We ran DFT-HSE06 on cubic CuAuS (space group #227) and found that its calculated band gap is 2.66 eV.

We ran DFT-r2SCAN on tetragonal NiPt2Cu (space group #123) and found that its calculated band gap is 0.00 eV.

When monoclinic KBi2CuS4 (space group #8) is calculated with r2SCAN+rVV10, the calculated band gap is 0.54 eV.

We ran DD-r2SCANH with spin-orbit coupling on cubic ZrO2 (space group Fm-3m) and found that its calculated band gap is 5.58 eV. In the lab, it shows a band gap of 5.8 eV (cubic fluorite, indirect).

When tetragonal SmOI (space group #129) is calculated with DFT-HSE06 (remark: 4f levels left out), the calculated band gap is 4.61 eV.

We ran DFT-HSE06 on orthorhombic YbAl2S4 (space group #66) and found that its calculated band gap is 3.26 eV.

When monoclinic MgC2O4 (space group #14) is calculated with r2SCAN+rVV10, the calculated band gap is 3.95 eV.

We ran DD-r2SCANH with spin-orbit coupling on orthorhombic Na2CuP (space group #63) and found that its calculated band gap is 1.38 eV.

We ran r2SCAN+rVV10 on YIn2Te (space group P4/mmm) and found that its calculated band gap is 0.00 eV.

We ran r2SCAN+rVV10 on rhombohedral Li2LaI3 (space group #166) and found that its calculated band gap is 0.00 eV.

When orthorhombic GaO (space group #44) is calculated with DFT-HSE06, the calculated band gap is 2.95 eV.

When orthorhombic KTh2V3O12 (space group #70) is calculated with DFT-HSE06, the calculated band gap is 4.54 eV.